r2SCAN+rVV10 gives the reaction O-Sn(OMe)3* + H2O → O-Sn(OH)(OMe)2* + MeOH (co-reactant's ligand exchange; following O-H* + Sn(OMe)4 → O-Sn(OMe)3* + MeOH; the grafted Sn is bonded to one O and one OH of the surface) on hydroxylated wurtzite ZnO(0001) surface with a bridging OH density of 5.6 nm⁻² (1.08 nm² slab cell) (remark: the polar slab has an unscreened field) a length of the new Sn-O bond in the product of 1.97 Å.
HSE06 on r2SCAN geometries predicts that Zn-doped AlP (F-43m, 6.25% of Al sites substituted, 1.5×10²¹ cm⁻³) (neutral dopants arranged periodically, fixed undoped r2SCAN cell, without spin-orbit interaction) (remark: this method missed its lab check) has an optical effective mass (undoped host with as many holes in rigid bands) of 0.638 m_e and a unscreened plasma energy (undoped host with as many holes in rigid bands) of 1.81 eV.
r2SCAN predicts that an extra oxygen atom in an interstitial position near the SiO2/SiC(11-20) boundary (4H polytype) (depth of 0.8 Å in amorphous SiO2 from interface 1, 2 Si neighbor(s) in charge state 0, 2 Si neighbor(s) in charge state -2) (remark: one site in one model; includes a wider rearrangement of the stack; its rebonding leaves an atom further out short of a bond; the defect moves or rebonds away from this site; not converged with the cell's size; its depth differs with its charge; the same calculation in HSE06 missed its lab check) has an effective correlation energy U (charge -1) of 0.14 eV.
r2SCAN gives an O atom (bonded to 2 In and 2 Ga; 3.51 Å from the defect) at interstitial H (charge -1; as a hydroxyl; nearest metals Ga at 2.5 Å, Ga at 2.6 Å, In at 2.9 Å, In at 3.1 Å and Ga at 3.3 Å) in amorphous In-Ga oxide (In:Ga = 1:2) (remark: such values missed their lab check; a learned potential made the glass; it may ionize in a larger cell; metals trap two of the electrons, and in HSE06 such forms are almost never as stable as charge +1) a quadrupole coupling C_Q of ¹⁷O of -2.04 MHz and a field-gradient asymmetry η of 0.65.
r2SCAN predicts that a Cl interstitial defect in orthorhombic ZrSi2 (No. 63) (Cl on the Si site with the host atom pushed off it, p(HCl) = p(H2) = 1 bar, assuming no compound formation) (remark: not checked against measurements) has a log10 of the solubility in Cl atoms per host atom (100 °C) of -69.6, a log10 of the solubility in Cl atoms per host atom (400 °C) of -40.7 and a log10 of the solubility in Cl atoms per host atom (800 °C) of -27.1.
r2SCAN on PBEsol geometries predicts that random substitution of copper by nickel in tetragonal Al2Cu (No. 140) (74% of Cu sites, equivalent to 24.8 per 100 total lattice sites) has a rough share of the projected density of states at the Fermi level (on Cu) of 10 %, a rough share of the projected density of states at the Fermi level (on Al) of 35 % and a rough share of the projected density of states at the Fermi level (on Ni) of 56 %.
r2SCAN with HSE06 band edges predicts that a Rh atom occupying a Ba lattice site in rhombohedral TiBaO3 (atoms exchanged with reservoirs of the pure elements) (remark: not checked against measurements) has a formation energy with Fermi level in mid gap of 7.42 eV and a most stable charge with Fermi level in mid gap of 1 e.
DD-RSH-CAM predicts that Mo on In's site in InAlP2 (P-4m2) has a zero phonon line (electron capture at charge +1) of 1.27 eV, a relaxation energy (electron capture at charge +1) of 0.25 eV, a mean phonon energy (electron capture at charge +1) of 36 meV, a lower bound on the Huang Rhys factor (electron capture at charge +1) of 7.1, a classical barrier to nonradiative capture (electron capture at charge +1) of 1.01 eV and an emission peak if radiative (electron capture at charge +1) of 1.01 eV.
r2SCAN+rVV10 on rescaled r2SCAN geometries gives one F atom captured by the Ni monovacancy in cubic NiSi2 (No. 225) (F coordinated to 2 Si, one Si atom shifted from its own site onto the Ni sublattice) (remark: not checked against measurements) a binding energy of interstitial F to the vacancy (positive if they attract, without zero-point energy) of 0.78 eV and a binding energy of interstitial F to the vacancy (positive if they attract, with zero-point energy from r2SCAN) of 0.77 eV.
r2SCAN gives a Ga atom (bonded to 4 O; 3.42 Å from the defect) at an O vacancy with one H 2.8 Å away (charge -1; as H on metal; the missing O was bonded to 2 Ga and 1 Zn; the metals nearest to the vacant site are Ga at 1.5 Å, Ga at 1.5 Å, Zn at 2.6 Å, Ga at 3.5 Å and Zn at 3.5 Å) in amorphous Ga-Zn oxide (Ga:Zn = 2:1) (remark: such values missed their lab check; a learned potential made the glass; metals trap two of the electrons) a quadrupole coupling C_Q of ⁷¹Ga of -21.1 MHz and a field-gradient asymmetry η of 0.62.
r2SCAN + harmonic transition-state theory gives migration of the B interstitial in hexagonal NbSi2 (No. 180) (along [001], the slowest diffusion direction) (remark: not checked against measurements) a log10 of the diffusivity in m²/s (100 °C) of -39.3, a log10 of the diffusivity in m²/s (400 °C) of -24.4, a log10 of the diffusivity in m²/s (800 °C) of -17.5, an activation energy of diffusion (Arrhenius slope at 400 °C) of 2.48 eV and a log10 of the diffusion prefactor D0 in m²/s (400 °C) of -5.8.
CCSD(T)//ωB97X-D3(BJ) gives the gas-phase DEA channel Co(CO)2(NO)(OH2) + e⁻ → Co(CO)2(OH2) + NO⁻ (remark: not checked against measurements; some of this molecule's thresholds have a large triples correction; spin-contaminated) a thermochemical threshold energy at 0 K of 2.11 eV.
rev-vdW-DF2//r2SCAN+rVV10 predicts that GaEt3 adsorbed on bare β-Si3N4(0001) (coverage 0.67 per nm², reacted: split into GaC2H5 (on N) and 2 × C2H5 (on Si), 2 Ga-C bonds opened) (remark: not checked against measurements; the surface is metastable, as it has a lower form; other products may be lower) has a reactive adsorption energy from the gas (negative if exothermic) of -5.22 eV.
rev-vdW-DF2 gives 2L BN (parallel stacking, Ab Bc → Ab Ca sliding) (anion positions in capital letters, lowest atomic plane first) (remark: not checked against measurements; this method probably binds layers somewhat too strongly) an interlayer binding energy of 20.06 meV/Å², a sliding barrier of 4.18 meV per unit cell and a sliding barrier per area of 0.766 meV/Å².
harmonic transition-state theory on optB88-vdW//rev-vdW-DF2 gives the reaction cyclo[CH2CH2CH2CH2CH2CH2CH2CH]* → cyclo[CH2CH2CH2CH2CH2CH2CHCH]* + H* on Rh(100) (remark: the same calculation in rev-vdW-DF2 missed its lab check on barriers) a log10 of the forward rate constant in s⁻¹ (200 °C) of 10.6, a log10 of the forward rate constant in s⁻¹ (300 °C) of 11.0, a log10 of the forward rate constant in s⁻¹ (400 °C) of 11.3 and a log10 of the backward rate constant in s⁻¹ (300 °C, per site at unit coverages) of 5.6.
r2SCAN gives Si3Ge (P-4m2) with Sb on 1.04% of the Si sites (3.8×10²⁰ cm⁻³) (ordered alloy, periodic array of neutral dopants, site beside 2 Si and 2 Ge, at the undoped r2SCAN lattice, site symmetry mm2, no spin-orbit coupling) (remark: the same calculation in HSE06 missed its lab check; another form is close in energy, and other methods may prefer it) an optical effective mass (undoped host with as many electrons in rigid bands) of 0.432 m_e and a unscreened plasma energy (undoped host with as many electrons in rigid bands) of 1.10 eV.
binary-encounter-Bethe (BEB) theory on G0W0 levels//ωB97X-D3(BJ) predicts that gaseous Ir(PH3) (name: (phosphine)iridium) (remark: not checked against measurements) has a total electron-impact ionization cross section at 50 eV of 14.4 Å², a total electron-impact ionization cross section at 70 eV of 14.4 Å², a total electron-impact ionization cross section at 100 eV of 13.5 Å², a total electron-impact ionization cross section at 200 eV of 10.3 Å², a total electron-impact ionization cross section at 500 eV of 5.88 Å² and a total electron-impact ionization cross section at 1000 eV of 3.52 Å².
harmonic transition-state theory on RPBE//rev-vdW-DF2 predicts that the reaction Al(acac)I* → Al(acac)* + I* on Al/Cu-terminated η2-CuAl(001) (axes b < c < a) (acac: acetylacetonate) has a log10 of the forward rate constant in s⁻¹ (200 °C) of 5.6, a log10 of the forward rate constant in s⁻¹ (300 °C) of 6.8, a log10 of the forward rate constant in s⁻¹ (400 °C) of 7.6 and a log10 of the backward rate constant in s⁻¹ (300 °C, per site at unit coverages) of 10.8.
r2SCAN predicts that an O atom (neighbours Ga at 1.81 Å (which has 4 O), Ga at 1.91 Å (3 O), Zn at 1.94 Å (4 O); 3.16 Å from the defect) at an O vacancy (charge 0; the missing O was bonded to 3 Ga; nearest metals Ga at 1.6 Å, Ga at 1.6 Å, Ga at 2.9 Å, Zn at 3.7 Å and Ga at 3.7 Å) in amorphous gallium-zinc oxide (5:1 Ga:Zn) (remark: not checked against measurements; a learned potential made the glass; with the core hole its sign may differ) has an initial-state O 1s binding-energy shift (relative to its element's mean in the defect-free film) of -0.62 eV and an initial-state O 1s binding-energy shift (relative to the same atom without the defect) of -0.56 eV.
r2SCAN+rVV10 predicts that Al-doped polar orthorhombic ZrO2 (Pca2₁) with Al on 12.5% of cation sites and charge-compensating vacancies on 3.12% of O sites ((111) film, in-plane biaxial strain +2%, a single quasi-random Zr28Al4O62 configuration) (remark: the polar phase is strongly distorted) has a mean Bader charge of Al of 2.59 e, a mean Bader charge of Zr of 2.68 e and a mean Bader charge of O of -1.38 e.
r2SCAN gives metastable NiAl(110)/N-terminated wurtzite AlN(000-1) coincidence interface with Cl substituting for Al (substituting for Al 1.4 Å from the interface plane, one solute atom per 0.93 nm², matched at 8:11 surface cells, rotated by 12.4°, AlN strained by 3.7% and -2.7%) (remark: not checked against measurements; an idealized interface, with no sites tried inside the AlN; the clean interface may be only metastable) a segregation energy from a substitutional site in bulk NiAl (negative if bound) of -2.35 eV.
r2SCAN predicts that an O atom (bonded to 4 Zn; to 5 Zn without the defect; 1.98 Å from the defect) at an O vacancy (charge +2; the missing O was bonded to 4 Zn; nearest metals Zn at 2.0 Å, Zn at 2.2 Å, Zn at 2.6 Å, Zn at 2.9 Å and Zn at 3.3 Å) in amorphous gallium-zinc oxide (1:5 Ga:Zn) (remark: such values missed their lab check; a learned potential made the glass) has a quadrupole coupling C_Q of ¹⁷O of 2.06 MHz and a field-gradient asymmetry η of 0.83.
r2SCAN predicts that heavily doped Ge (Fd-3m) with Mg substituting for 1.56% of the host atoms (6.8×10²⁰ cm⁻³) (regularly spaced neutral dopants, constrained to the pristine r2SCAN cell, no SO coupling, CBM assigned to the L point) (remark: the same calculation in HSE06 missed its lab check; the band is ill-defined at some k-points; the Fermi level is uncertain) has a rise of the absorption edge of 0.715 eV.
r2SCAN+rVV10 gives the ligand transfer O* + PF5 → O-PF4* + F*, which hands F to a top Mo atom (originally bonded to 6 O) on α-MoO3 (010), clean surface (lateral cell area of 1.29 nm²) (remark: not checked against measurements; the slab may be too thin) an adsorption energy before reaction (negative if bound) of -0.31 eV.